First-principles data

[r²SCAN] ScHfZr2N (P2/m), tungsten-for-zirconium substitution, on 1 of 12 sublattice sites: ΔE_sub = 1.7 eV
[HSE] In6GaPAs6 (Cm), Si substituting for As (site 2 of 6), 1 in 18: ΔE_sub = 1.9 eV
[GGA-PBEsol] Cd5ZnS5Te (P3m1), mercury-for-cadmium substitution (site 3 of 5), on 1 of 20 sublattice sites: ΔE_sub = 0.9 eV
[optPBE-vdW] PdCuSn4 (Fmmm), silver-for-copper substitution, on 1 of 4 sublattice sites (remark: doubtful: it includes the strain energy of another functional's geometry): ΔE_sub = -0.2 eV
[rMS-RPBEl] Sn2Ge7Si7 (Pm), As substituting for Sn (next to 3 Ge and 1 Si), 1 in 4 (remark: doubtful: it includes the strain energy of another functional's geometry): ΔE_sub = 0.1 eV
[AM05] Ba3Mg2Al7 (R-3m), mercury-for-aluminum substitution (6-fold site), on 1 of 28 sublattice sites (remark: doubtful: it includes the strain energy of another functional's geometry): ΔE_sub = -0.4 eV
[GGA-PBEsol] rock-salt TiN (Fm-3m), Li substituting for Ti, 1 in 16: ΔE_sub = 1.8 eV
[vdW-DF-cx] In4AlN2As3 (Cm), silicon-for-indium substitution (next to 4 As), on 1 of 12 sublattice sites (remark: doubtful: it includes the strain energy of another functional's geometry): ΔE_sub = -0.3 eV